Simulation summary

Compound	System	Functional	Remark	Elastic constant C44 [GPa]	Elastic constant C55 [GPa]	Elastic constant C66 [GPa]
C-doped Pca2₁ HfO2 with C substituting on 1.56% of the anion sublattice and compensating O vacancies on 1.56% of O sites	stress-free, Hf32CO62 cell, single domain, axis 1 the long one and 3 along the polarization as counted from fluorite	HSE	not checked against measurements	91	81	118
polar orthorhombic (Pca21) ZrO2 with V on 3.12% of the cation sites and N on 1.56% of the anion sites	stress-free, one quasi-random Zr31VO63N cell, single domain, axis 1 the long one and 3 along the polarization as counted from fluorite	DFT-LDA	not checked against measurements	80	75	122
polar orthorhombic (Pca21) Hf0.5Zr0.5O2 with Mg on 6.25% of the cation sites and compensating vacancies on 3.12% of the O sites	(111) film at -2% biaxial strain, one quasi-random Hf15Zr15Mg2O62 cell, single domain, axis 1 the long one and 3 along the polarization as counted from fluorite	GGA-PBEsol	not checked against measurements	73	78	95
polar orthorhombic HfO2 (space group Pca2_1) with 9.38% of the cations replaced by Sc and 9.38% by V	stress-free, one quasi-random Hf26Sc3V3O64 cell, single domain, axis 1 the long one and 3 along the polarization as counted from fluorite	DFT-LDA	not checked against measurements	82	41	107
polar orthorhombic (Pca21) Hf0.5Zr0.5O2 with Ho on 12.5% of the cation sites and compensating vacancies on 3.12% of the O sites	stress-free, one quasi-random Hf14Zr14Ho4O62 cell, single domain, axis 1 the long one and 3 along the polarization as counted from fluorite	r2SCAN+rVV10	not checked against measurements	74	63	100
polar orthorhombic (Pca21) HfO2 with Al on 3.12% of the cation sites and H on 1.56% of the anion sites	stress-free, one quasi-random Hf31AlO63H cell, single domain, axis 1 the long one and 3 along the polarization as counted from fluorite	GGA-PBEsol	not checked against measurements	90	87	129
polar orthorhombic (Pca21) HfO2 with Ag on 6.25% of the cation sites and compensating vacancies on 4.69% of the O sites	stress-free, one quasi-random Hf30Ag2O61 cell, single domain, axis 1 the long one and 3 along the polarization as counted from fluorite	r²SCAN	not checked against measurements	72	67	94
polar orthorhombic (Pca21) HfO2 with Ho on 18.8% of the cation sites and compensating vacancies on 4.69% of the O sites	stress-free, one quasi-random Hf26Ho6O61 cell, single domain, axis 1 the long one and 3 along the polarization as counted from fluorite	HSE	not checked against measurements; the polar phase is strongly distorted	76	59	80
Sn-alloyed polar Pca2₁ ZrO2 with Sn on 6.25% of cation sites	(111) film at 0% biaxial strain, one quasi-random Zr30Sn2O64 cell, single domain, axis 1 the long one and 3 along the polarization as counted from fluorite	GGA-PBEsol	not checked against measurements	81	78	117
Ce-doped Pca21 ZrO2, 12.5% of cation sites, with (100)-layered dopants occupying adjacent cation planes in sequence	stress-free, Zr28Ce4O64 cell, single domain, axis 1 the long one and 3 along the polarization as counted from fluorite	r²SCAN	not checked against measurements	81	75	108
polar orthorhombic (Pca21) Hf0.25Zr0.75O2 with Y on 6.25% of the cation sites and compensating vacancies on 1.56% of the O sites	stress-free, one quasi-random Zr23Hf7Y2O63 cell, single domain, axis 1 the long one and 3 along the polarization as counted from fluorite	r²SCAN	not checked against measurements	82	74	110
polar orthorhombic ZrO2 (space group Pca2_1) with 6.25% of the cations replaced by Y and 3.12% by W	stress-free, one quasi-random Zr29Y2WO64 cell, single domain, axis 1 the long one and 3 along the polarization as counted from fluorite	GGA-PBEsol	not checked against measurements	79	80	115